We ran GFN1-xTB (tight binding) on Ni1 Si2 (Fm-3m, No. 225) (biaxially strained by +0.75% in the (110) plane) and found that its strain energy E_s is 0.466 meV atom⁻¹ and its average in-plane stress (tensile positive) is 0.608 GPa.
We ran PET-OMat-S+D3(BJ) (machine-learned potential) on In2 N4 Sc1 Y1 (C2/m, No. 12) (remark: without LO-TO splitting) and found that its maximum zone-center phonon frequency (no LO-TO splitting) is 570 1/cm.
We ran GGA-PBEsol on Al1 Ca2 O6 Ta1 (Fm-3m, No. 225) and found that its modulus of rigidity (Hill average) is 110.1 GPa, its isotropic Young's modulus in the Voigt–Reuss–Hill (VRH) scheme is 276.8 GPa, its C11 is 352.0 GPa, its C12 is 108.8 GPa and its C44 is 103.0 GPa.
We ran HSE on lithium niobate-type ZnGeO3 and found that its calculated bandgap is 3.68 eV.